Calculated properties

Q: What does PBEsol give for the MgTe(100) surface (space group P42/mnm, tetragonal) (11.6 Å film)?
A: The γ_surf is 0.2 J m⁻².